DFT results

Calculations on GeF3 (#225) with PET-MAD-S 1.6 (machine-learned potential) yield an E_form of -2.40 eV/atom. With PET-OMat-S (machine-learned potential), we obtain for Zr2NiAs4 (#115) an E_form of -0.77 eV/atom. With r2SCAN+rVV10, we obtain for NiZnAs (F-43m) an E_form of -0.26 eV/atom. With MACE-MPA-0 (machine-learned potential), we obtain for Ir2SbAsSe2 (#4) an E_form of -0.45 eV/atom. With r2SCAN+D3(BJ), we obtain for Sr2ZnAsBi (#11) (remark: doubtful: it includes the strain energy of another functional's geometry) an E_form of -0.99 eV/atom. With PET-OMAD-S (machine-learned potential), we obtain for CsRbV2N4 (#216) an E_form of -0.91 eV/atom. Calculations on Au2TeS (#36) with HSE (remark: doubtful: it relaxed to a cell whose proportions differ from the given one's by over 8%) yield an E_form of 0.09 eV/atom. With r2SCAN+D3(BJ)-ATM, we obtain for Fr3HBrCl (C2/m) (remark: doubtful: it includes the strain energy of another functional's geometry) an E_form of -1.50 eV/atom. Calculations on HgGaSe (#187) with DFT-LDA yield an E_form of -0.24 eV/atom. With rev-vdW-DF2, we obtain for ZnInAlS4 (I-4) an E_form of -0.94 eV/atom. With r²SCAN, we obtain for Sr7CaAs4 (R3m) an E_form of -1.05 eV/atom. With optB88-vdW, we obtain for In5P2As2Sb (R3m) (remark: doubtful: it includes the strain energy of another functional's geometry) an E_form of -0.17 eV/atom. With PET-MAD-S 1.6 (machine-learned potential), we obtain for Ga2AlBAs4 (R3m) an E_form of -0.26 eV/atom. Calculations on FrCdCl3 (Pm-3m) with LDA+SOC yield an E_form of -1.65 eV/atom. Calculations on HfVW2 (F-43m) with GGA-PBEsol yield an E_form of 0.07 eV/atom. With HSE, we obtain for CaP2 (#11) (remark: doubtful: it relaxed to a cell whose proportions differ from the given one's by over 8%) an E_form of -0.78 eV/atom.